DFT results

We ran r²SCAN+rVV10 on a free-standing Hf0.5Zr0.5O2 slab (parent phase: tetragonal P42/nmc, orientation: (001), cation layers: 4) (indexed on a 3.6 × 3.6 × 5.2 Å cell, Hf and Zr in alternate planes, in-plane lattice relaxed, with areas as cut, bare) (remark: this method missed its lab check; the film left that phase as it relaxed, and what it became depends on the search) and found that its deviation of the cation interplanar spacing d_1,2 from its bulk value (planes indexed from the surface, averaged over the two film surfaces) is -5.3 % and its deviation of the cation interplanar spacing d_2,3 from its bulk value (planes indexed from the surface, averaged over the two film surfaces) is 6.8 %.